Computed values

Ta3B2 (space group P4/mbm), Ni substituting for Ta (6-fold site), 1 in 18
functional: r²SCAN+rVV10
energy of substitution: 3.17 eV